| compound | system | functional | remark | largest F–W–O bond angle [degrees] |
|---|---|---|---|---|
| gaseous WF5(OiPr)⁺ | doublet, cation of: pentafluoro(isopropoxo)tungsten | ωB97X-D3(BJ) | the ion is at best metastable | 176 |
| gaseous WF5(OiPr) | name: pentafluoro(isopropoxo)tungsten | ωB97X-D3(BJ) | - | 173 |